DFT results

ScSn2TaO6 in Amm2 | MACE-MPA-0 (machine-learned potential) | VRH shear modulus G 30.74 GPa | Hill-averaged Young's modulus 82.88 GPa | νH 0.348 | longitudinal acoustic velocity (polycrystalline average) 4.540 km/s | transverse elastic wave velocity in the polycrystal 2.191 km/s | θD^el 300.6 K
PbSi7 in I-42m | GFN1-xTB (tight binding) | VRH shear modulus G 36.60 GPa | Hill-averaged Young's modulus 94.30 GPa | c11 108.8 GPa | c12 56.34 GPa | c13 57.02 GPa | c33 110.3 GPa